r2SCAN meta-GGA predicts that an O atom (bonded to 3 Ga; 2.90 Å from the defect) at an O vacancy (charge +2; the missing O was bonded to 4 Ga; nearest metals Ga at 1.9 Å, Ga at 2.1 Å, Ga at 2.4 Å, Ga at 2.6 Å and Ga at 3.1 Å) in Ga2O3 with an amorphous structure (remark: not checked against measurements; a learned potential made the glass; without the cell's charged background, about 0.2 eV higher per unit of positive charge; with the core hole its sign may differ) has an initial-state O 1s binding-energy shift (relative to its element's mean in the defect-free film) of -0.03 eV and an initial-state O 1s binding-energy shift (relative to the same atom without the defect) of 0.21 eV.
HSE06 on r²SCAN geometries predicts that a Ga atom (neighbours O at 1.86, 1.87, 1.88 and 1.92 Å; nearest metal Ga at 3.01 Å; 2.22 Å from the defect) at an O vacancy (charge +1; the missing O was bonded to 1 In and 3 Ga; nearest metals Ga at 1.9 Å, Ga at 2.2 Å, Ga at 2.3 Å, In at 2.5 Å and Ga at 3.4 Å) in amorphous In-Ga oxide (In:Ga = 1:5) (remark: not checked against measurements; a learned potential made the glass; this method's Ga and In couplings were 30 to 70% too small in two measured radicals; the isotropic part lacks core polarization; this form is never the stable one in HSE06) has an isotropic ⁶⁹Ga hyperfine coupling of 181 MHz, a principal ⁶⁹Ga hyperfine value (smallest in size) of 172 MHz, a principal ⁶⁹Ga hyperfine value (middle in size) of 173 MHz and a principal ⁶⁹Ga hyperfine value (largest in size) of 199 MHz.
r2SCAN meta-GGA gives an O vacancy holding one H (charge 0; as H on metal; the missing O was bonded to 1 In and 2 Ga; nearest metals In at 1.7 Å, Ga at 1.8 Å, In at 2.7 Å, Ga at 2.8 Å and Ga at 3.3 Å) in a-In–Ga–Zn–O with cation ratio In:Ga:Zn = 1:2:1 (remark: not checked against measurements; a learned potential made the glass; it may ionize in a larger cell; this form is never the stable one in HSE06) a standard deviation of the whole ESR pattern from In, Ga and H hyperfine splittings of 226.6 mT, a standard deviation of the whole ESR pattern from In, Ga and H hyperfine splittings (without the nucleus that adds most) of 45.0 mT and a participation ratio of the spin (as a share of a cell of about 170 atoms) of 0.061.
r2SCAN meta-GGA predicts that a near-interface Ga dangling bond with three N back-bonds at Si3N4 on both polar faces of GaN (0.6 Å into the GaN from interface 1, the Ga face, (0001), of GaN against Si3N4, total charge 0, reaction: Ga-H + H′2 → Ga-H′ + HH′) (remark: one path at one site in one model; the H2 is bound to the site; not checked against measurements) has a forward barrier of 0.70 eV.
optB88-vdW//rev-vdW-DF2 predicts that Ni(CH2CHCH2)2 on the Ni/Si-terminated (111) surface of NiSi (remark: the same calculation in rev-vdW-DF2 missed its lab check on binding energies) has a harmonic free energy of adsorption at 10 Pa (200 °C) of -1.82 eV, a harmonic free energy of adsorption at 10 Pa (300 °C) of -1.54 eV and a harmonic free energy of adsorption at 10 Pa (400 °C) of -1.25 eV.
PBEsol ΔSCF on r²SCAN geometries predicts that the vacancy-Si pair (V_In–Si_In) in cubic indium oxide (charge -2, on the In site with 6 O at 2.18 Å and the In site with 6 O at 2.13 to 2.23 Å, atom: Si with 4 O at 1.63 to 1.68 Å, part of the defect) (remark: such values missed their lab check; the frozen core may make Si's shifts 10 to 20% too large) has a core-level Si 2p binding-energy shift (relative to Si on In's site at charge +1) of -1.49 eV.
HSE06 hybrid DFT gives a Si dangling bond back-bonded to three C atoms near the SiO2/4H-SiC(11-20) interface (0.8 Å into the 4H-SiC from interface 1) (remark: one site in one model) a net spin moment (charge state +1) of 0.00 μB, a length of the Si atom's shortest bond, to C (charge state +1) of 1.749 Å and an intrinsic atomic orbital (IAO) charge of the Si atom (charge state +1) of 1.19 e.
rev-vdW-DF2 predicts that the saddle point for N migration into the Al/Sc-terminated (111) surface of Al3Sc (1.1 N atoms/nm², between its most stable site up to 2.15 Å deep and that 2.15 to 4.3 Å deep) has a largest displacement of a host atom of 0.41 Å and a strain energy of the host lattice of 0.56 eV.
r²SCAN-D4//ωB97X-D3(BJ) gives the gas-phase dissociative ionization e⁻ + SiH2(NsBu2) → SiH2⁺ + NsBu2 + 2 e⁻ (remark: not checked against measurements) a thermochemical threshold energy at 0 K of 11.84 eV.
r²SCAN+rVV10//rev-vdW-DF2 gives the reaction Mo(N(CH3)2)* + H* → Mo* + HN(CH3)2* on Si-terminated Mo5Si3(110) (remark: the same calculation in rev-vdW-DF2 missed its lab check; only an estimate, as no saddle converged) an activation barrier from the separately adsorbed reactants of 1.70 eV.
r²SCAN+rVV10 predicts that an unsupported 3-cation-layer Hf0.5Zr0.5O2 (110) slab cleaved from the monoclinic P21/c phase (Hf and Zr in alternate planes, bare) (remark: not checked against measurements; it may have no barrier to the lower form; only metastable; the k-mesh can miss a band edge) has an ionisation energy (face with the higher vacuum level) of 5.40 eV, an ionisation energy (face with the lower vacuum level) of 5.35 eV, an electron affinity (face with the higher vacuum level) of 1.87 eV, an electron affinity (face with the lower vacuum level) of 1.83 eV and a calculated band gap (counting any surface states) of 3.52 eV.
PBEsol on r²SCAN geometries gives vacancy-assisted Ag migration in titanium diboride (No. 191) (on Ti's site, paired with a vacancy of Ti) (remark: not checked against measurements; activation energies built on it missed their lab check) a migration barrier (within the (001) plane) of 5.34 eV, a upper bound on the migration barrier (in all three dimensions) of 8.90 eV and a top of the highest hop in which the guest moves (above the lowest guest-vacancy pair) of 1.27 eV.
ωB97X-D3(BJ) gives gaseous FeI(CO)4⁻ (singlet, anion of: tetracarbonyliodoiron) a zero-point energy of 0.949 eV.
r²SCAN+rVV10 gives a full inhibitor layer of bis(dimethylamino)dimethylsilane (bound by SiMe2(NMe2)2 + H* → SiC4H12N* + C2H7N) on amorphous HfO2 with 6.7×10¹⁴ OH/cm² (1.19 nm² cell, 1.7 molecules per nm²) (remark: one patch of a glass that a learned potential made; sensitive to the site; the full layer is bonded otherwise than a lone molecule) a diameter of the widest opening once the most weakly held molecule is removed of 8.4 Å, a fraction of the surface covered by the molecules' van der Waals spheres of 0.65, a diameter of the widest opening of 3.9 Å and a mean height of the molecules' top atoms above the surface of 3.8 Å.
BEEF-vdW on rescaled rev-vdW-DF2 geometries predicts that I in place of one Nb atom 4.6 Å below the Nb(110) surface (remark: the same calculation in rev-vdW-DF2 missed its lab check on pure metals) has a substitution energy (I taken from gaseous HI minus ½ H2, Nb returned to solid Nb) of 1.24 eV.
r²SCAN+rVV10 gives the reaction [C4H6O]H* + RuO4 → [C4H6O]ORuO2(OH)* at a full inhibitor layer of butanal (bound by butanal → C4H7O* + ½ H2; 3.8 per nm²) on clean ruthenium (0001) surface (1.57 nm² cell) (remark: its electronic state is in doubt) a Bader charge of the reacting C atom at the transition state of 0.80 e and a Bader charge of the reacting H atom at the transition state of 0.10 e.
r2SCAN meta-GGA predicts that fluorine at a Σ13 (510)[001] symmetrical tilt grain boundary in body-centered cubic molybdenum (interstitial, 1.32 solute atoms per nm²) has a shortest F-Mo distance of 2.12 Å, a Bader charge of the F solute of -0.82 e and an expansion normal to the boundary, relative to the clean one of 0.17 Å.
HSE06 hybrid DFT predicts that the H-Mg pair (H_i–Mg_Si) in 4H-silicon carbide (4H polytype, charge 0, spin 1/2, on the quasi-cubic site of Si, about C1 symmetry, nucleus: Mg with 1 H at 1.75 Å and 5 C at 2.00 to 2.60 Å, part of the defect, 2.07 Å from the atom with the most spin) (remark: rough, as it's sensitive to the k-mesh; the isotropic part lacks core polarization) has a principal ²⁵Mg hyperfine value (smallest in size) of -1.10 MHz, a principal ²⁵Mg hyperfine value (middle in size) of 11.0 MHz and a principal ²⁵Mg hyperfine value (largest in size) of 11.1 MHz.
rev-vdW-DF2//r²SCAN+rVV10 gives SiMe3Cl adsorbed on amorphous InGaZnO4 with 6.9 OH per nm² (coverage 0.86 per nm², reacted: split into SiC3H9 (on O) and Cl (on In), 1 Si-Cl bond opened) (remark: not checked against measurements; one small patch, and a learned potential made the glass; the surface is metastable, as it has a lower form; other products may be lower) a reactive adsorption energy from the gas (negative if exothermic) of -1.55 eV.
HSE06 on r²SCAN geometries gives an O atom (neighbours Zn at 1.89 Å (which has 3 O), Zn at 1.95 Å (4 O), In at 2.14 Å (5 O); 3.33 Å from the defect) at an O vacancy (charge +1; the missing O was bonded to 1 In, 1 Ga and 2 Zn; nearest metals Zn at 1.8 Å, Zn at 2.1 Å, In at 2.1 Å, Ga at 2.4 Å and Zn at 3.5 Å) in amorphous In-Ga-Zn oxide (In:Ga:Zn = 1:1:2) (remark: a learned potential made the glass; it may ionize in a larger cell; this form is never the stable one in HSE06) a net s spin on the atom (in its PAW sphere) of 0.005 electrons and a net p spin on the atom (in its PAW sphere) of 0.047 electrons.
ωB97M-V//ωB97X-D3(BJ) gives gaseous ZnHF (name: fluorohydridozinc) a Zn 4s share of the extra electron's orbital in the relaxed anion of 40 %, a H 1s share of the extra electron's orbital in the relaxed anion of 21 %, a F 2p share of the extra electron's orbital in the relaxed anion of 4 %, a share of the extra electron's orbital in the relaxed anion that lies outside the free atoms' occupied shells of 33 % and a root-mean-square radius of the extra electron's orbital in the relaxed anion of 2.2 Å.
PBE0-D3(BJ)//ωB97X-D3(BJ) predicts that the gas-phase dissociative electron attachment e⁻ + Ti(OEt)4 → Ti(OEt)3⁻ + OEt (remark: not checked against measurements; a structure keeps a stray imaginary mode) has a thermochemical threshold energy at 0 K of 3.88 eV.
r²SCAN+rVV10 gives a loss peak (mostly the Ge-H stretch of GeH2 bonded to two Si; the lower in wavenumber of 2 such) in the infrared difference spectrum (after less before, reacting groups only, field normal to the surface, 20 cm-1 line width) of the step H* + H* → H2(g) (with both atoms from the first of two neighbouring top atoms that aren't dimerised (SiH-H and GeH-H); each site atom also has an outer H) on H-capped (001) face of silicon with 2×1 periodicity (2.4 nm² cell) (remark: the product may have lower forms) a harmonic wavenumber of 2085 cm-1.
r2SCAN meta-GGA gives an O vacancy near the SiO2/strained-Si0.75Ge0.25(001) interface, strain set by Si (2.1 Å into the amorphous SiO2 from interface 2, at a site bonded to 2 Si) (remark: one site in one model; one charge is only metastable; the same calculation in HSE06 missed its lab check) a transition level above valence band of Si0.75Ge0.25 (+2/+1) of -0.97 eV, a transition level above valence band of Si0.75Ge0.25 (+2/0) of -1.74 eV and a transition level above valence band of Si0.75Ge0.25 (+1/0) of -2.50 eV.
DFT (PBEsol) gives a Ge substitutional on Sn in rutile tin dioxide (No. 136) (neutral) an on-site force constant of Ge (softest direction) of 16.6 eV/Å², an on-site force constant of Ge (intermediate direction) of 17.8 eV/Å² and an on-site force constant of Ge (stiffest direction) of 26.2 eV/Å².
transition-state theory on ωB97M-V//r²SCAN+rVV10 gives the reaction [CH3O3S]* + MoO2Cl2 → Cl* + [CH3O3S]MoO2Cl at a full inhibitor layer of methanesulfonic acid (bound by MeSO3H + OH* → CH3SO3* + H2O; 3.4 per nm²) on amorphous SiO2 with 4.1 OH per nm² (1.45 nm² cell, gas at 10 Pa) (remark: not checked against measurements; an unconfirmed saddle; one patch of a glass that a learned potential made; the slab has a lower form; with estimated vibrations) a log10 of the net rate per site in s⁻¹, ignoring competing reactions (250 °C) of -9.6, a log10 of the net rate per site in s⁻¹, ignoring competing reactions (400 °C) of -7.5 and a log10 of the net rate per site in s⁻¹, ignoring competing reactions (550 °C) of -6.1.
r²SCAN-D4//ωB97X-D3(BJ) gives the Br⁻ + PFBr⁺ ion-pair channel of gas-phase PFBr2 under electron impact (remark: not checked against measurements) a thermochemical threshold energy at 0 K of 8.17 eV.
scalar-relativistic ωB97M-V gives a free pair of neutral yttrium and zirconium atoms (lowest electronic state found, spin-unrestricted) (remark: unlike r2SCAN's) a net number of unpaired spins (1.6 Å apart) of 1 and a net number of unpaired spins (2.4 Å apart) of 1.
DFT-LDA gives Hf0.5Zr0.5O2 in the polar orthorhombic Pca2_1 structure with Y replacing 6.25% and Ga replacing 6.25% of the cations, charge-balanced by vacancies on 3.12% of the O sites (stress-free, one quasi-random Hf14Zr14Y2Ga2O62 cell, uniform polarization reversal with oxygen crossing the cation planes, through Pbcm) (remark: not checked against measurements) a switching barrier of 141.6 meV per formula unit, an energy of the reversed state relative to the start, with the dopants left in place of 48.4 meV per formula unit and a spontaneous polarization (half the charge switched along c) of 72.4 μC/cm².
rev-vdW-DF2 on r²SCAN+rVV10 geometries gives the reaction B-C + HF → B-F + H-C of one molecule with one B-C bond in non-crystalline SiBCN with 8 atom % H (represented by Si28B24N54C8H10) (at one 1.59 Å bond picked for a low transition state, with the attacked B bonded to 2 N and 1 C, and the leaving C to 3 B and 1 Si at angles of 99°, 116° and 126° to the bond) (remark: barely checked against measurements; the glass is a bond-switching model; this glass's gap and easiest reactions may be those of defects; probably about 0.2 eV too low, to judge by coupled cluster on molecules) a transition-state energy (relative to the free gas and the empty glass) of 0.12 eV and an activation barrier (from the molecule's lowest state beside the bond) of 0.91 eV.
ωB97M-V//PBE0-D3(BJ) gives the gas-phase reaction Sn(nPr)4 → Sn(nPr)3 + nPr a bond dissociation enthalpy at 298 K of 283.1 kJ/mol, a Gibbs energy of reaction at 298 K and 1 bar of 214 kJ/mol, a Gibbs energy of reaction at 500 K and 1 bar of 166 kJ/mol and a Gibbs energy of reaction at 700 K and 1 bar of 119 kJ/mol.
r2SCAN meta-GGA predicts that 3C-SiC (F-43m) with N on 3.7% of the C sites (1.8×10²¹ cm⁻³) (periodic array of neutral dopants, at the undoped r2SCAN lattice, no spin-orbit coupling) (remark: not checked against measurements) has a number of free electrons per dopant of 1.